First-principles data

We ran DFT-PBEsol on Sn$_{3}$HfO$_{8}$ (Cmmm) and found that its theoretical energy band gap is 1.56 eV.
We ran PBE+D3(BJ) on ordered HgS$_{0.5}$Se$_{0.5}$ (P3m1) (-2.4% biaxial strain in the (0001) plane) and found that its energy relative to the unstrained structure is 8.082 meV per atom and its average of the two in-plane principal stresses (tension taken as positive) is -1.886 GPa.